Calculated properties

r2SCAN ΔSCF gives a random atom in amorphous In-Zn oxide (In:Zn = 1:5) (defect-free) (remark: not checked against measurements; a learned potential made the glass) a mean shift in In 3d core-electron binding energy (ΔCEBE) across 12 sites, measured from the indium average in the defect-free film of -0.19 eV, an Eb(In 3d, lowest of 12 sites) − Eb(In 3d, defect-free film mean) of -0.56 eV, a maximum ΔEB(In 3d) over 12 sites, referenced to the mean for In in the defect-free film of 0.36 eV, a 1σ width of the In 3d core-level shift (CLS) distribution for 12 sites of 0.27 eV, an In 3d ⟨ΔEb⟩ over the 4 sites with bonds to 5 O (zero at the mean In binding energy of the film without defects) of -0.24 eV and an In 3d ⟨ΔEb⟩ over the 6 sites with bonds to 6 O (zero at the mean In binding energy of the film without defects) of -0.31 eV.